Simulation summary

Q: What does PET-OMAD-S (machine-learned potential) give for hexagonal Ru7Pt (P-6m2)?
A: The elastic tensor component C44 is 136.5 GPa, the polycrystalline Poisson's ratio ν (Hill average) is 0.276, the polycrystalline longitudinal sound velocity is 6.201 km s⁻¹, the speed of sound (shear waves, polycrystal) is 3.451 km s⁻¹ and the Debye temperature (elastic) is 480.3 K.

Q: What does r2SCAN meta-GGA give for rhombohedral ZnLaAg2 (R-3m)?
A: The compression modulus is 66 GPa.

Q: What does DFT (PBEsol) give for triclinic AuInTe2 (P1) (-0.8% isotropic strain within the (001) plane)?
A: The mean atomic volume is 29.4 Å^3/atom.

Task: estimate the SevenNet-l3i5 (machine-learned potential) result for rhombohedral Pt2Cu3 (R-3m).
Answer: ΔE_f -0.12 eV per atom

Task: estimate the mTASK result for cubic LiScRhAs (F-43m).
Answer: computed minimum direct band gap 1.111 eV

Task: estimate the DFT (PBEsol) result for tetragonal CaCdYZn (P4mm).
Answer: elastic tensor component C13 36.91 GPa, elastic tensor component C33 71.98 GPa, elastic tensor component C44 37.78 GPa, isotropically averaged Drude plasma energy 4.151 eV, in-plane Drude plasma frequency 4.571 eV and Drude plasma energy ħω_p along the c axis 3.146 eV

Task: estimate the DFT-LDA result for tetragonal HfNbC2 (P4/mmm).
Answer: mean atomic volume 11.3 Å^3/atom

Task: estimate the DFT (PBEsol) result for orthorhombic ordered Ga0.2Al0.8P0.2As0.8 (Imm2) (at 1.5 GPa) (remark: without LO-TO splitting).
Answer: top zone-centre optical mode 434 1/cm